Computed values

Compound & Space group & Case & Functional & Remark & Result \\
\hline
Th2RuPt3Si4 & P-4m2 & - & DFT-r2SCAN & - & asymmetry parameter η of the Th EFG tensor 0.21 \\
BaAuZnGe2 & I-4m2 & - & DFT-r2SCAN & - & EFG Vzz (Au) -7.52 ×10²¹ V/m²; asymmetry parameter η of the Au EFG tensor 0.00 \\
In4Sn3O12 & P1 & Sb-on-Sn substitution (Sb_Sn), site 1a at 0.4 0.69 0.86, in the growth that favours it most & r2SCAN with HSE06 band edges & further charges may be stable; Its formation energy is below zero at every Fermi level, so either the crystal takes up this defect in bulk, or a competing phase that would limit it isn't listed & formation energy E_f of the defect with charge 0 for a Fermi level at the top of the valence band -0.56 eV \\
ErPdIn & P-62m & - & DFT-r2SCAN & - & lowest plasmon energy ħω_pl 12.34 eV \\
TaNiRhIr & Pmmm & - & DFT-r2SCAN & - & absolute value of the nuclear quadrupole coupling constant of iridium 240 MHz; Ir NQR frequency ν_NQR (highest line) 123 MHz \\
Sn7GeO16 & Immm & Al-on-Ge substitution (Al_Ge), in the growth that favours it most & r2SCAN with HSE06 band edges & further charges may be stable & defect formation energy E^f for a mid-gap Fermi level 1.29 eV \\
amorphous Al0.7Ga0.3O1.5/monolayer WSe2 insulator-semiconductor interface & - & - & DFT-r2SCAN & a learned potential made the glass; this method failed its lab check & dielectric film density 3.604 g/cm^3; ε∞ of the gate dielectric 2.867 \\
Ge2As2Te5 & P-3m1 & electrons & r2SCAN with spin–orbit coupling & The undoped crystal's own electrons and holes change the coefficient by 10 μV/K or more up to 10¹⁸ per cm³ at 300 K, up to 10¹⁹ at 600 K and up to 10²⁰ at 900 K, and the second set's often at heavier doping and lower temperature too. Those values, of which some even have their sign reversed, hang on the gap, and on giving electrons and holes the same relaxation time. r2SCAN usually makes a gap too narrow. HSE06 gives these bands a gap of 0.37 eV & thermoelectric power at 600 K and a carrier density of 1e+18 cm⁻³ 8 μV/K \\
α-Al2O3 & R-3c & Hf on Al's site, in the growth that favours it most & r2SCAN with HSE06 band edges & - & formation energy E_f of the defect with charge +1 for a Fermi level at the top of the valence band -2.85 eV; formation energy E_f of the defect with charge 0 for a Fermi level at the top of the valence band 3.97 eV; formation energy E_f of the defect with charge -1 for a Fermi level at the top of the valence band 11.58 eV; formation energy E_f of the defect with charge -2 for a Fermi level at the top of the valence band 19.64 eV; formation energy E_f of the defect with charge -3 for a Fermi level at the top of the valence band 27.79 eV \\
cassiterite (SnO2) & - & Nb-on-Sn substitution (Nb_Sn), in the growth that favours it most & r2SCAN with HSE06 band edges & further charges may be stable & formation energy E_f of the defect with charge +1 for a Fermi level at the top of the valence band -2.63 eV; formation energy E_f of the defect with charge 0 for a Fermi level at the top of the valence band 0.17 eV \\
LaO(O2) & Cmcm & - & r2SCAN shifted to the HSE06 gap & - & index of refraction along a at a wavelength of 589 nm 2.36; index of refraction for b-polarized light (589 nm) 2.69; real part of the refractive index for E ∥ c at 589 nm 4.69 \\
C2/m NbSb2(001) on Cmc21 Bi2SiO5(100) & - & - & r2SCAN+rVV10 with HSE06 band edges & this method failed a lab check: a barrier's change between two metals on one substrate & Schottky barrier to the conduction band 0.85 eV \\